Computed values

the aqueous conversion of [Fe(C6H4O2)(H2O)4] (octahedral, quintet, ligand bound by 2 phenolic O) to [Fe(C6H5O2)(OH)(H2O)2] (trigonal bipyramidal, quintet, ligand bound by 1 phenolic O and 1 phenolic OH, protonated at coordinated phenolic O), balanced by liquid water; ligand, in any protonation state: catecholate
functional: LC-ωPBE-D3(BJ)/SMD//B3LYP-D4 with no outer waters
remark: not checked against measurements
ΔG°(25 °C): -1.0 kJ mol⁻¹

the aqueous conversion of [Hf(C6H5O7)(OH)2(H2O)2]⁻ (capped octahedral, singlet, ligand bound by 1 alcohol O and 2 carboxyl O, protonated at carboxyl O) to [Hf(C6H5O7)(OH)2(H2O)]⁻ (octahedral, singlet, ligand bound by 1 alcohol OH and 2 carboxyl O, protonated at coordinated alcohol O), balanced by liquid water; ligand, in any protonation state: citrate
functional: r2SCAN-D4/SMD//B3LYP-D4 with no outer waters
remark: not checked against measurements
ΔG°(25 °C): -1.4 kJ mol⁻¹

aqueous conversion of [Ca(C6H5O7)(H2O)5]⁻ (square antiprismatic, singlet, ligand bound by 1 alcohol OH and 2 carboxyl O, protonated at coordinated alcohol O) to [Ca(C6H5O7)(H2O)4]⁻ (capped trigonal prismatic, singlet, ligand bound by 1 alcohol OH and 2 carboxyl O, protonated at coordinated alcohol O), balanced by liquid water; ligand, in any protonation state: citrate
functional: ωB97M-V/SMD//B3LYP-D4 with 12 explicit outer waters and a learned potential's vibrations
remark: not checked against measurements; unsure by about 10 kJ/mol
ΔG°(25 °C): 1.0 kJ mol⁻¹

aqueous conversion of [Bi(NH3)5(H2O)2]³⁺ (distorted pentagonal bipyramidal, singlet) to [Bi(NH3)5(H2O)]³⁺ (octahedral, singlet), water in the balanced reaction taken as liquid
functional: r2SCAN-D4/SMD//B3LYP-D4 with no outer waters
remark: not checked against measurements
ΔG°(25 °C): -3.7 kJ mol⁻¹

aqueous conversion of [VO(C2O4)(OH)(H2O)2] (distorted octahedral, singlet, ligand bound by 2 carboxyl O) to [VO(C2O4)(OH)(H2O)] (trigonal bipyramidal, singlet, ligand bound by 2 carboxyl O), balanced by liquid water; ligand, in any protonation state: oxalate
functional: r2SCAN-D4/SMD//B3LYP-D4 with no outer waters
remark: not checked against measurements
ΔG°(25 °C): 3.9 kJ mol⁻¹

aqueous conversion of [Ni(C5H7NO4)(H2O)3] (octahedral, triplet, ligand bound by 1 amine N and 2 carboxyl O) to [Ni(C5H7NO4)(H2O)4] (octahedral, triplet, ligand bound by 1 amine N and 1 carboxyl O), balanced by liquid water; ligand, in any protonation state: L-glutamate
functional: LC-ωPBE-D3(BJ)/SMD//B3LYP-D4 with no outer waters
remark: not checked against measurements
ΔG°(25 °C): 32.3 kJ mol⁻¹

the aqueous conversion of [TiO(C2H6O7P2)(H2O)3] (distorted octahedral, singlet, ligand bound by 2 phosphoryl O, protonated at alcohol O and phosphoryl O ×2) to [Ti(C2H6O7P2)(OH)2(H2O)2] (octahedral, singlet, ligand bound by 2 phosphoryl O, protonated at alcohol O and phosphoryl O ×2), balanced by liquid water; ligand, in any protonation state: 1-hydroxyethane-1,1-diphosphonate
functional: ωB97M-V/SMD//B3LYP-D4 with no outer waters
remark: not checked against measurements
ΔG°(25 °C): 14.8 kJ mol⁻¹

aqueous conversion of [Sn(SO4)(H2O)3] (distorted seesaw, singlet, ligand bound by 1 sulfuryl O) to [Sn(SO4)(H2O)2] (trigonal pyramidal, singlet, ligand bound by 1 sulfuryl O), balanced by liquid water; ligand, in any protonation state: sulfate
functional: ωB97M-V/SMD//B3LYP-D4 with no outer waters
remark: not checked against measurements
ΔG°(25 °C): 1.3 kJ mol⁻¹

aqueous conversion of [Hf(C2H5NO2)(OH)2(H2O)3]²⁺ (distorted pentagonal bipyramidal, singlet, ligand bound by 2 carboxyl O, protonated at amine N) to [Hf(C2H5NO2)(OH)2(H2O)4]²⁺ (capped trigonal prismatic, singlet, ligand bound by 1 carboxyl O, protonated at amine N), balanced by liquid water; ligand, in any protonation state: glycinate
functional: ωB97M-V/SMD//B3LYP-D4 with no outer waters
remark: not checked against measurements
ΔG°(25 °C): 16.4 kJ mol⁻¹

the aqueous conversion of [TiF2(H2O)4]²⁺ (octahedral, singlet) to [TiF2(H2O)5]²⁺ (pentagonal bipyramidal, singlet), balanced by liquid water
functional: ωB97M-V/SMD//B3LYP-D4 with 12 explicit outer waters and a learned potential's vibrations
remark: not checked against measurements; unsure by about 10 kJ/mol
ΔG°(25 °C): 5.0 kJ mol⁻¹

aqueous conversion of [Sr(OH)2(H2O)6] (distorted square antiprismatic, singlet) to [Sr(OH)2(H2O)4] (trigonal prismatic, singlet), water in the balanced reaction taken as liquid
functional: r2SCAN-D4/SMD//B3LYP-D4 with no outer waters
remark: not checked against measurements
ΔG°(25 °C): 15.4 kJ mol⁻¹

the aqueous conversion of [Hg(C3H4N2)(H2O)5]²⁺ (distorted octahedral, singlet, ligand bound by 1 ring N, protonated at ring N) to [Hg(C3H4N2)(H2O)3]²⁺ (seesaw, singlet, ligand bound by 1 ring N, protonated at ring N), balanced by liquid water; ligand, in any protonation state: pyrazole
functional: LC-ωPBE-D3(BJ)/SMD//B3LYP-D4 with no outer waters
remark: not checked against measurements
ΔG°(25 °C): -6.8 kJ mol⁻¹

aqueous conversion of [La(H2O)9]³⁺ (capped square antiprismatic, singlet) to [La(H2O)8]³⁺ (dodecahedral, singlet), water in the balanced reaction taken as liquid
functional: ωB97M-V/SMD//B3LYP-D4 with 12 explicit outer waters and a learned potential's vibrations
remark: not checked against measurements; unsure by about 10 kJ/mol
ΔG°(25 °C): 6.0 kJ mol⁻¹

the aqueous conversion of [Ga(NH3)3(H2O)3]³⁺ (octahedral, singlet) to [Ga(NH3)3(H2O)2]³⁺ (trigonal bipyramidal, singlet), balanced by liquid water
functional: LC-ωPBE-D3(BJ)/SMD//B3LYP-D4 with no outer waters
remark: not checked against measurements
ΔG°(25 °C): 11.5 kJ mol⁻¹

aqueous conversion of [Ru(C4H4O6)(H2O)4]⁺ (octahedral, doublet, ligand bound by 1 alcohol O and 1 carboxyl O, protonated at alcohol O and carboxyl O) to [Ru(C4H5O6)(OH)(H2O)4]⁺ (octahedral, doublet, ligand bound by 1 carboxyl O, protonated at alcohol O ×2 and carboxyl O), balanced by liquid water; ligand, in any protonation state: L-tartrate
functional: LC-ωPBE-D3(BJ)/SMD//B3LYP-D4 with no outer waters
remark: not checked against measurements
ΔG°(25 °C): 21.9 kJ mol⁻¹

the aqueous conversion of [Cu(C2H3O2)(H2O)5]⁺ (octahedral, doublet, ligand bound by 1 carboxyl O) to [Cu(C2H3O2)(H2O)4]⁺ (square pyramidal, doublet, ligand bound by 1 carboxyl O), balanced by liquid water; ligand, in any protonation state: acetate
functional: LC-ωPBE-D3(BJ)/SMD//B3LYP-D4 with no outer waters
remark: not checked against measurements
ΔG°(25 °C): -5.4 kJ mol⁻¹